| crystal | space group | system | method | remark | result | experiment |
|---|---|---|---|---|---|---|
| CsSnClI2 | Pmmm | - | PBE | - | computed direct band gap 1.678 eV | - |
| RuCo2NiSi8 | C2/m | biaxially strained by -1% in the (100) plane | r2SCAN | - | mean atomic volume 13.0 Å³ per atom | - |
| ScGaAl2O6 | Cm | lattice parameters set to GdGaAl2O6 values | HSE06+D3(BJ) | - | computed direct band gap 4.845 eV | - |
| Bi2Cd | I4/mmm | - | PBE+D3(BJ) | - | mean atomic volume 27.9 Å³ per atom | - |
| Cs2PtC2 | P-3m1 | - | GW (G0W0 from LDA) | - | computed direct band gap 1.928 eV | - |
| Hf3Nb3CN5 | P3m1 | lattice parameters set to Hf3Mo3CN5 values | PBE | - | average nearest-neighbour interatomic distance 2.212 Å; average nearest-neighbor distance at the 6-coordinate Nb site 2.222 Å | - |
| TaNbC2 | P-6m2 | - | LAK | - | DOS within ~0.2 eV of EF 0.334 states/eV per atom; mean Fermi speed 4.698 10⁵ m/s | - |
| SnCdSe2 | - | 2D form, +1.5% uniaxial strain along the shortest lattice vector | r2SCAN | - | conduction-band effective mass 0.33 m_e | - |
| InB3P4 | P-43m | - | GFN1-xTB (tight binding) | without LO-TO splitting | highest Γ-point phonon frequency 620 1/cm | - |
| wurtzite aluminum phosphide | P6_3mc | biaxially strained by +2% in the (0001) plane | GW (G0W0 from PBE) | - | computed direct band gap 2.821 eV | unstrained AlP (F-43m): smallest direct gap 3.6 eV (298 K) |
| ordered Zr0.5Ti0.5O2 | P2/c | biaxially strained by +1% in the (010) plane | PBEsol | - | unit-cell edge length a 5.532 Å; cell parameter along the b axis 5.428 Å; unit-cell parameter c 5.818 Å; D_calc 4.365 g cm⁻³; average nearest-neighbour interatomic distance 1.949 Å; minimum first-shell distance around Zr 2.050 Å | unstrained Zr0.5Ti0.5O2 (orthorhombic, Pbcn): density 5.15 g/cm³ (theoretical density from unit cell) |
| Mg4SSeTe2 | Pm | ordered Pm structure with 46% unlike-atom pairs | PBEsol+D3(BJ) | - | computed band gap Eg 1.55 eV | - |
| In3GaSe3S | P3m1 | biaxially strained by +2% in the (0001) plane | LDA | doubtful: the gap is so narrow that the bands may be crossed or inverted | computed band gap Eg 0.12 eV | - |
| LaYNi2O6 | P4/mmm | - | SevenNet-0 (machine-learned potential) | - | C44 58.50 GPa | - |
| 3C-SiC | F-43m | -1% biaxial strain in the (001) plane | GW (G0W0 from LDA) | - | computed direct band gap 5.690 eV | unstrained SiC (3C, F-43m): smallest direct gap 6.0 eV (298 K) |
| CaSbBr | Fmmm | - | SevenNet-0 (machine-learned potential) | - | wavenumber of the lowest-lying optical phonon at the Brillouin zone centre (negative if imaginary) 19.45 1/cm | - |
| rock-salt calcium sulfide | Fm-3m | at a pressure of 0.5 GPa | r2SCAN | - | unit-cell edge length a 5.689 Å; D_calc 2.602 g cm⁻³; average nearest-neighbour interatomic distance 2.844 Å; minimum first-shell distance around S 2.844 Å; largest S–ligand distance in the first coordination shell 2.844 Å; volumetric strain -0.793 % | CaS (cubic, Fm-3m) at ambient pressure: a = 5.69 Å; CaS (rock salt, Fm-3m) at ambient pressure: density 2.602 g/cm³ (298 K, X-ray density) |
| tetragonal tungsten disilicide | - | uniaxial strain ε = -2.4% along [001] | PET-MAD-S 1.6 (machine-learned potential) | - | strain energy Es 11.76 meV per atom; uniaxial stress (+ tensile, − compressive) -11.98 GPa | - |
| ordered MnSi0.25Ge0.75 | R3 | biaxially strained by +3% in the (11-20) plane | PET-OMat-S (machine-learned potential) | - | strain energy Es 19.02 meV per atom; mean biaxial stress (tension positive) 7.263 GPa | - |
| VTaSe4 | P-6m2 | biaxially strained by -1% in the (0001) plane | PBE+D3(BJ) | - | mean atomic volume 20.1 Å³ per atom | - |
| 3R-molybdenum diselenide | - | biaxially strained by +0.75% in the (0001) plane | LDA | - | mean atomic volume 19.5 Å³ per atom | - |
| Y2ScAlO6 | P4/mmm | - | PBE | - | D_calc 4.966 g cm⁻³; average nearest-neighbour interatomic distance 2.044 Å; unit-cell edge length a 3.887 Å; unit-cell parameter c 7.651 Å; average nearest-neighbor distance at the 12-coordinate Y site 2.735 Å | - |
| AgCu2Sn | Pmn21 | - | LAK | - | DOS within ~0.2 eV of EF 0.267 states/eV per atom | - |
| ordered Cd0.8Hg0.2S | Imm2 | biaxially strained by +2% in the (001) plane | PBEsol | - | largest S–ligand distance in the first coordination shell 2.552 Å; out-of-plane strain ε⊥ for the (001) orientation -3.047 % | - |